First-principles data

Crystal	Symmetry	Case	Method	Energy quantum of the softest of the three localised oxygen vibrations with the host held fixed [meV]	Energy quantum of the second-highest of the three localised oxygen vibrations with the host held fixed [meV]	ħω_max of the three O modes (fixed host) [meV]
columbium carbide (NbC)	No. 225	oxygen trapped by the carbon vacancy, O coordinated by 6 Nb	r2SCAN	38	38	38